polar o-HfO2 co-doped on the cation sublattice with Y (6.25%) and Nb (6.25%), (001) film, 0% biaxial strain, Hf28Y2Nb2O64 SQS cell, single domain, axis 1 = long axis, axis 3 ∥ P (fluorite reference) / r²SCAN (remark: not checked against measurements) / elastic modulus C11: 363 GPa / elastic modulus C22: 403 GPa / elastic modulus C33: 396 GPa / elastic modulus C23: 130 GPa / elastic modulus C13: 105 GPa / elastic modulus C12: 138 GPa
wurtzite AlN with Mg on 8.33% of the cation sites and Ge on 8.33% of the cation sites, stress-free, one quasi-random Al40Mg4Ge4N48 cell, single domain / LDA (remark: not checked against measurements) / elastic modulus C11: 373 GPa / elastic modulus C12: 137 GPa / elastic modulus C13: 109 GPa / elastic modulus C33: 348 GPa / elastic modulus C44: 108 GPa
wurtzite GaN with Gd on 16.7% of the cation sites, (0001) film at +3% biaxial strain, one quasi-random Ga40Gd8N48 cell, single domain / r²SCAN (remark: not checked against measurements) / elastic modulus C11: 245 GPa / elastic modulus C12: 96 GPa / elastic modulus C13: 94 GPa / elastic modulus C33: 252 GPa / elastic modulus C44: 83 GPa
polar Pca2₁ phase of Hf0.5Zr0.5O2 with 3.12 cat.% Be and compensating vacancies on 1.56% of O sites, (001) film, -2% biaxial strain, Zr16Hf15BeO63 SQS cell, single domain, axis 1 = long axis, axis 3 ∥ P (fluorite reference) / LDA (remark: not checked against measurements) / elastic modulus C11: 424 GPa / elastic modulus C22: 374 GPa / elastic modulus C33: 392 GPa / elastic modulus C23: 131 GPa / elastic modulus C13: 130 GPa / elastic modulus C12: 184 GPa
polar orthorhombic (Pca21) HfO2 with uncompensated vacancies on 3.12% of the O sites, (001) film at 0% biaxial strain, Hf32O62 cell, single domain, axis 1 the long one and 3 along the polarization as counted from fluorite / r2SCAN+rVV10 (remark: not checked against measurements) / elastic modulus C11: 405 GPa / elastic modulus C22: 403 GPa / elastic modulus C33: 375 GPa / elastic modulus C23: 127 GPa / elastic modulus C13: 117 GPa / elastic modulus C12: 157 GPa
polar orthorhombic Hf0.5Zr0.5O2 (space group 29) with a cation-site Ge fraction of 6.25%, (001) film, 0% biaxial strain, Hf15Zr15Ge2O64 SQS cell, single domain, axis 1 = long axis, axis 3 ∥ P (fluorite reference) / r2SCAN+rVV10 (remark: not checked against measurements) / elastic modulus C11: 316 GPa / elastic modulus C22: 387 GPa / elastic modulus C33: 390 GPa / elastic modulus C23: 133 GPa / elastic modulus C13: 95 GPa / elastic modulus C12: 122 GPa
wurtzite Al0.67Sc0.33N with C and O substituting for 4.17% and 4.17% of the anions, respectively, zero pressure, one Al32Sc16C2N44O2 SQS, single-domain state / LDA (remark: not checked against measurements) / elastic modulus C11: 307 GPa / elastic modulus C12: 163 GPa / elastic modulus C13: 137 GPa / elastic modulus C33: 191 GPa / elastic modulus C44: 104 GPa
polar orthorhombic (Pca21) Hf0.5Zr0.5O2 with Ga on 12.5% of the cation sites and Nb on 12.5% of the cation sites, stress-free, one quasi-random Hf12Zr12Ga4Nb4O64 cell, single domain, axis 1 the long one and 3 along the polarization as counted from fluorite / GGA-PBEsol (remark: not checked against measurements) / elastic modulus C11: 252 GPa / elastic modulus C22: 342 GPa / elastic modulus C33: 359 GPa / elastic modulus C23: 119 GPa / elastic modulus C13: 72 GPa / elastic modulus C12: 90 GPa
wurtzite-type AlN with erbium substituted on 41.7% of the cation sites, zero pressure, one Al28Er20N48 SQS, single-domain state / LDA (remark: not checked against measurements) / elastic modulus C11: 245 GPa / elastic modulus C12: 135 GPa / elastic modulus C13: 131 GPa / elastic modulus C33: 192 GPa / elastic modulus C44: 74 GPa
wurtzite Al0.67Sc0.33N with La on 8.33% of the cation sites, (0001) film at -1% biaxial strain, one quasi-random Al28Sc16La4N48 cell, single domain / r2SCAN+rVV10 (remark: not checked against measurements) / elastic modulus C11: 260 GPa / elastic modulus C12: 144 GPa / elastic modulus C13: 121 GPa / elastic modulus C33: 229 GPa / elastic modulus C44: 75 GPa
polar Pca2₁ phase of HfO2 with 6.25 cat.% Sc and compensating vacancies on 1.56% of O sites, (001) film, -2% biaxial strain, Hf30Sc2O63 SQS cell, single domain, axis 1 = long axis, axis 3 ∥ P (fluorite reference) / GGA-PBEsol (remark: not checked against measurements) / elastic modulus C11: 441 GPa / elastic modulus C22: 397 GPa / elastic modulus C33: 420 GPa / elastic modulus C23: 151 GPa / elastic modulus C13: 143 GPa / elastic modulus C12: 197 GPa
wurtzite-type GaN with yttrium substituted on 8.33% of the cation sites, (0001) layer biaxially strained by +1%, one quasi-random Ga44Y4N48 structure, one polar domain / GGA-PBEsol (remark: not checked against measurements) / elastic modulus C11: 292 GPa / elastic modulus C12: 116 GPa / elastic modulus C13: 99 GPa / elastic modulus C33: 298 GPa / elastic modulus C44: 84 GPa